Cl adsorbed on clean Cu(100), coverage 3.9 nm⁻² (cell area 1.01 nm²) was studied in r2SCAN+rVV10 (remark: from a provisional projection), where its avg. ICOHP (Cu–Cu back bonds, intact), before modification, surface Cu binding 1 added Cl equals -0.91 eV and its ICOHP_avg,after of retained Cu–Cu back bonds for surface Cu coordinated by 1 added Cl equals -0.86 eV.